DFT results

monoclinic arsenic triselenide (space group #14), Cu at the As position (Cu_As), 4e Wyckoff site, 3 Se neighbours, mean distance 2.43 Å by r²SCAN+rVV10 => d_min(Cu–Se), q = -2 2.31 Å, off-centre displacement of the Cu atom at charge -2 0.99 Å